First-principles data

Li2AgAuI4 (space group I-42m) was studied in r2SCAN+rVV10, where its mean Bader atomic volume of lithium equals 4.1 Å³, its mean Bader atomic volume of silver equals 25.5 Å³, its mean Bader atomic volume of gold equals 29.9 Å³ and its mean Bader atomic volume of iodine equals 49.5 Å³.
Within r2SCAN+rVV10, hafnium tetrachloride (space group No. 15) is found to have a mean Bader atomic volume of hafnium of 11.7 Å³ and a mean Bader atomic volume of chlorine of 30.5 Å³.
Rb₂AgI₃ (space group No. 62) was studied in r2SCAN+rVV10, where its mean Bader atomic volume of rubidium equals 29.2 Å³, its mean Bader atomic volume of silver equals 25.0 Å³ and its mean Bader atomic volume of iodine equals 52.3 Å³.
Within DFT (r2SCAN), La3Cu2Al2 (space group Immm) is found to have a mean Bader atomic volume of lanthanum of 25.9 Å³, a mean Bader atomic volume of copper of 22.4 Å³ and a mean Bader atomic volume of aluminum of 26.0 Å³.
Rb₁₄Ba₂O₉ (space group No. 147) was studied in r2SCAN+rVV10, where its mean Bader atomic volume of rubidium equals 27.6 Å³, its mean Bader atomic volume of barium equals 28.4 Å³ and its mean Bader atomic volume of oxygen equals 21.5 Å³.
InGeTaS₅ (space group No. 2) was studied in DFT (r2SCAN), where its mean Bader atomic volume of indium equals 30.8 Å³, its mean Bader atomic volume of germanium equals 12.4 Å³, its mean Bader atomic volume of tantalum equals 12.1 Å³ and its mean Bader atomic volume of sulfur equals 28.4 Å³.
C₁₂H₉FN₂O (space group No. 9) was studied in r2SCAN+rVV10, where its mean Bader atomic volume of carbon equals 10.1 Å³, its mean Bader atomic volume of hydrogen equals 5.8 Å³, its mean Bader atomic volume of oxygen equals 17.9 Å³, its mean Bader atomic volume of nitrogen equals 14.3 Å³ and its mean Bader atomic volume of fluorine equals 16.1 Å³.
MnPtTeO₆ (space group No. 163) was studied in r2SCAN+U, where its mean Bader atomic volume of manganese equals 10.3 Å³, its mean Bader atomic volume of platinum equals 12.5 Å³, its mean Bader atomic volume of tellurium equals 8.8 Å³ and its mean Bader atomic volume of oxygen equals 12.5 Å³.
MnRu₅Si₄ (space group No. 123) was studied in DFT (r2SCAN), where its mean Bader atomic volume of manganese equals 10.4 Å³, its mean Bader atomic volume of ruthenium equals 15.5 Å³ and its mean Bader atomic volume of silicon equals 9.5 Å³.
Within DFT (r2SCAN), Y₆Pt₂N (space group No. 14) is found to have a mean Bader atomic volume of yttrium of 18.9 Å³, a mean Bader atomic volume of platinum of 41.3 Å³ and a mean Bader atomic volume of nitrogen of 16.3 Å³.
Within DFT (r2SCAN), Zr2MnNi9 (space group P4/mmm) is found to have a mean Bader atomic volume of zirconium of 11.9 Å³, a mean Bader atomic volume of manganese of 10.4 Å³ and a mean Bader atomic volume of nickel of 12.6 Å³.
Within DFT (r2SCAN), Zr₄Co₃Ga₁₆ (space group No. 123) is found to have a mean Bader atomic volume of zirconium of 14.9 Å³, a mean Bader atomic volume of cobalt of 13.5 Å³ and a mean Bader atomic volume of gallium of 16.6 Å³.
Mg3Pt12Al (space group P4/mmm) was studied in DFT (r2SCAN), where its mean Bader atomic volume of magnesium equals 4.9 Å³, its mean Bader atomic volume of platinum equals 18.4 Å³ and its mean Bader atomic volume of aluminum equals 5.1 Å³.
La₄Rh (space group No. 6) was studied in DFT (r2SCAN), where its mean Bader atomic volume of lanthanum equals 34.0 Å³ and its mean Bader atomic volume of rhodium equals 30.5 Å³.
Sm₂Re₃Si₅ (space group No. 128) was studied in DFT (r2SCAN), where its mean Bader atomic volume of samarium equals 17.3 Å³, its mean Bader atomic volume of rhenium equals 19.6 Å³ and its mean Bader atomic volume of silicon equals 15.2 Å³.
Within DFT (r2SCAN), MgNbIr₂ (space group No. 139) is found to have a mean Bader atomic volume of magnesium of 4.8 Å³, a mean Bader atomic volume of niobium of 12.5 Å³ and a mean Bader atomic volume of iridium of 22.3 Å³.
Zr₇Co₂Au₂ (space group No. 44) was studied in DFT (r2SCAN), where its mean Bader atomic volume of zirconium equals 17.2 Å³, its mean Bader atomic volume of cobalt equals 22.0 Å³ and its mean Bader atomic volume of gold equals 28.4 Å³.
Ba₄N₂IBr (space group No. 166) was studied in r2SCAN+rVV10, where its mean Bader atomic volume of barium equals 27.9 Å³, its mean Bader atomic volume of nitrogen equals 22.1 Å³, its mean Bader atomic volume of iodine equals 45.8 Å³ and its mean Bader atomic volume of bromine equals 38.6 Å³.
CoPt₃Ge₄ (space group No. 6) was studied in DFT (r2SCAN), where its mean Bader atomic volume of cobalt equals 11.8 Å³, its mean Bader atomic volume of platinum equals 19.1 Å³ and its mean Bader atomic volume of germanium equals 13.9 Å³.
Within r2SCAN+rVV10, C10H20ClNO3 (space group Cc) is found to have a mean Bader atomic volume of carbon of 7.4 Å³, a mean Bader atomic volume of hydrogen of 5.5 Å³, a mean Bader atomic volume of oxygen of 17.0 Å³, a mean Bader atomic volume of nitrogen of 7.3 Å³ and a mean Bader atomic volume of chlorine of 34.1 Å³.
Sr2LaGa11O20 (space group Cm) was studied in DFT (r2SCAN), where its mean Bader atomic volume of strontium equals 18.0 Å³, its mean Bader atomic volume of lanthanum equals 19.5 Å³, its mean Bader atomic volume of gallium equals 8.3 Å³ and its mean Bader atomic volume of oxygen equals 14.2 Å³.
Within r2SCAN+rVV10, Ba₂EuCl₇ (space group No. 14) is found to have a mean Bader atomic volume of barium of 25.7 Å³, a mean Bader atomic volume of europium of 17.0 Å³ and a mean Bader atomic volume of chlorine of 30.0 Å³.
Within DFT (r2SCAN), Pd8Cu2S (space group Immm) is found to have a mean Bader atomic volume of palladium of 15.6 Å³, a mean Bader atomic volume of copper of 11.4 Å³ and a mean Bader atomic volume of sulfur of 12.8 Å³.
KCuPaS₄ (space group No. 11) was studied in DFT (r2SCAN), where its mean Bader atomic volume of potassium equals 21.2 Å³, its mean Bader atomic volume of copper equals 12.4 Å³, its mean Bader atomic volume of protactinium equals 18.3 Å³ and its mean Bader atomic volume of sulfur equals 26.6 Å³.